- O-vacancy center (2 adjacent O exchanged for 2 N) near the interface in model 2 of the all-amorphous SiO2-on-InGaZnO4 heterostructure, 0.5 Å into the a-InGaZnO4 from interface 2: HSE06 hybrid DFT (remark: one site in one model) M_tot (spin) for charge state +1 1 μ_B, Hirshfeld spin on the main spin-bearing atom, N, q = +1 0.73 μ_B
- substitutional Mo on the W site next to Se vacancy in freestanding 2H-WSe2 monolayer: HSE06 hybrid DFT (remark: such sites, shapes and spins missed their lab check) N_↑ − N_↓ (q = 0) 0.0 μ_B, d_min(Mo–Se) in charge state 0 2.49 Å, Bader charge of the Mo atom in charge state 0 0.90 e, N_↑ − N_↓ (q = -1) 1 μ_B, d_min(Mo–Se) in charge state -1 2.50 Å, Bader charge of the Mo atom in charge state -1 0.92 e
- vanadium on Mo's site beside an adatom of H in free-standing monolayer 2H-MoS2: HSE06 hybrid DFT (remark: such sites, shapes and spins missed their lab check) N_↑ − N_↓ (q = 0) 0.0 μ_B, d_min(V–S) in charge state 0 2.30 Å, Bader charge of the V atom in charge state 0 1.45 e, d_min(H–S) in charge state 0 1.35 Å, height of hydrogen above the surface atomic plane of the 2D layer (charge state 0) 1.20 Å, Bader charge of the H atom in charge state 0 0.07 e
- a Si dangling bond (backed by three O) near the interface of SiO2 on Si(001) (model 4), 3.3 Å into the amorphous SiO2 from interface 1: HSE06 hybrid DFT (remark: one site in one model; its depth differs with its charge) M_tot (spin) for charge state +1 0.00 μ_B, shortest bond length of the Si atom, to O, charge state +1 1.579 Å, intrinsic atomic orbital (IAO) partial charge of Si in charge state +1 1.85 e
- V_C near SiO2/4H-SiC on the polar (0001) and (000-1) faces, depth 0.6 Å in 4H-SiC from interface 2, C-face (000-1) 4H-SiC/SiO2, 4-fold Si-coordinated site: HSE06 hybrid DFT (remark: one site in one model) M_tot (spin) for charge state 0 0.00 μ_B, d(Si–Si), shortest across the vacancy in the 0 charge state 2.48 Å
- V_O with added N near the a-Al2O3/a-InGa3Zn2O8 interface, 0.3 Å into the a-InGa3Zn2O8 from interface 1: HSE06 hybrid DFT (remark: one site in one model) M_tot (spin) for charge state +3 2 μ_B, shortest bond length of the N atom, to O, charge state +3 1.233 Å, intrinsic atomic orbital (IAO) partial charge of N in charge state +3 -0.25 e, Hirshfeld spin on the main spin-bearing atom, N, q = +3 1.05 μ_B
- an N dangling bond (backed by two Si) with added H near the interface of Si4O5N2 on Si(001), 3.7 Å into the amorphous Si4O5N2 from interface 2: HSE06 hybrid DFT (remark: one site in one model) M_tot (spin) for charge state 0 0.00 μ_B
- Cu_i (intralayer) in free-standing monolayer 2H-MoTe2: HSE06 hybrid DFT (remark: such sites, shapes and spins missed their lab check) N_↑ − N_↓ (q = -1) 2 μ_B, d_min(Cu–Mo) in charge state -1 2.46 Å, Bader charge of the Cu atom in charge state -1 -0.12 e
- an O vacancy with added N near the interface of amorphous Al2O3 on amorphous InGaZnO4, 2.0 Å into the amorphous Al2O3 from interface 1: HSE06 hybrid DFT (remark: one site in one model) M_tot (spin) for charge state +1 0.00 μ_B, shortest bond length of the N atom, to O, charge state +1 1.489 Å, intrinsic atomic orbital (IAO) partial charge of N in charge state +1 -0.67 e
- V_O with added F near the a-HfO2/a-InGaZn4O7 interface, 1.0 Å into the a-HfO2 from interface 1: HSE06 hybrid DFT (remark: one site in one model) M_tot (spin) for charge state +1 0.00 μ_B, shortest bond length of the F atom, to Zn, charge state +1 2.009 Å, intrinsic atomic orbital (IAO) partial charge of F in charge state +1 -0.56 e
- Ag on W's site in free-standing monolayer 2H-WS2: HSE06 hybrid DFT (remark: the spin is unsure; such sites, shapes and spins missed their lab check) N_↑ − N_↓ (q = -1) 2 μ_B, N_↑ − N_↓ (q = -2) 1 μ_B
- vacant O site near the interface of orthorhombic-phase Hf0.5Zr0.5O2(100) on amorphous SiO2, distance to interface 2 = 3.3 Å, in a-SiO2, Si coordination number 2: HSE06 hybrid DFT (remark: one site in one model) M_tot (spin) for charge state 0 0.00 μ_B, d(Si–Si), shortest across the vacancy in the 0 charge state 2.42 Å